DFT results

With hybrid DFT (HSE06), we obtain for As on Si's site next to Ga on Si's site in diamond cubic Si (Fd-3m) (in its lowest form at each charge) a change in defect formation energy at -1.5% volumetric strain under hydrostatic deformation, charge state 0 of 49 meV, a change in defect formation energy at +1.5% volumetric strain under hydrostatic deformation, charge state 0 of -49 meV, a strain-induced change in formation energy of the defect in charge state 0, most favourable orientation, (001) biaxial strain of -2% of 78 meV, a strain-induced change in formation energy of the defect in charge state 0, most favourable orientation, (001) biaxial strain of +2% of -86 meV, a formation energy at -1% strain under [110] uniaxial stress relative to the unstrained crystal, charge state 0, energetically most favourable orientation of 18 meV and a formation energy at +1% strain under [110] uniaxial stress relative to the unstrained crystal, charge state 0, energetically most favourable orientation of -20 meV.

With hybrid DFT (HSE06), we obtain for a Hf_i center in m-HfO2 (energetically preferred configuration in each charge state) (remark: a doubtful state; not checked against measurements) a ΔE^f (q = +4, EF = Ev, hydrostatic, ΔV/V0 = -1.5%) of 380 meV, a ΔE^f (q = +4, EF = Ev, hydrostatic, ΔV/V0 = +1.5%) of -460 meV, a strain-induced shift in formation energy under -2% in-plane biaxial strain on (001), q = +4, EF = E_VBM of 248 meV, a strain-induced shift in formation energy under +2% in-plane biaxial strain on (001), q = +4, EF = E_VBM of -528 meV, a change in defect formation energy at -1% strain under uniaxial stress along [100], charge state +4, Fermi level at the VBM of 15 meV and a change in defect formation energy at +1% strain under uniaxial stress along [100], charge state +4, Fermi level at the VBM of -29 meV.

Calculations on an Os_Si center in 4H-SiC (energetically preferred configuration in each charge state) with hybrid DFT (HSE06) (remark: not checked against measurements) yield a ΔE^f (q = -1, EF = Ev, hydrostatic, ΔV/V0 = -1.5%) of 149 meV, a ΔE^f (q = -1, EF = Ev, hydrostatic, ΔV/V0 = +1.5%) of -144 meV, a strain-induced shift in formation energy under -2% in-plane biaxial strain on (001), q = -1, EF = E_VBM of 189 meV, a strain-induced shift in formation energy under +2% in-plane biaxial strain on (001), q = -1, EF = E_VBM of -366 meV, a strain-induced shift in formation energy for the lowest-energy defect orientation, uniaxial stress along [100], -1% strain, q = -1, EF = E_VBM of -16 meV and a strain-induced shift in formation energy for the lowest-energy defect orientation, uniaxial stress along [100], +1% strain, q = -1, EF = E_VBM of -92 meV.